{"formula": "aqueous Si(OH)2F-OSi(OH)3 + H2SO4 reaction (Si–O cleavage, SiO2 cluster model)", "case": "associative reaction path, 1 M etchant as a preformed complex, 3 added explicit waters", "xc": "PBE0-D3(BJ)/SMD//B3LYP-D4", "remark": "this method missed its lab check; in ωB97M-V/SMD it lies below a neighboring minimum, so is no barrier from that side", "ΔG‡(TS1) vs. separated reactants (Si–O formation + H transfer, 25 °C) [kJ mol⁻¹]": 36.8}
{"formula": "α-quartz O2Si", "sg": "P3_221, #154", "case": "complex formed by a magnesium atom occupying a silicon lattice site and a carbon atom occupying an oxygen lattice site (MgSi–CO), charge 0, spin 1, about C1 symmetry, nucleus: O with 2 Si at 1.61 to 1.62 Å, 3.09 Å from the atom with the most spin", "xc": "DFT-HSE06", "remark": "the ground state is unsure", "¹⁷O A_iso [MHz]": -5.25, "uniaxial hyperfine constant b of the oxygen-17 nucleus (A∥ = a + 2b) [MHz]": -1.04, "oxygen-17 quadrupole coupling constant (QCC) [MHz]": -5.48, "asymmetry parameter of the electric-field-gradient (EFG) tensor": 0.15, "N↑ − N↓ in the atom's Voronoi cell [electrons]": 0.017, "PAW-sphere s spin population of the atom [electrons]": 0.001}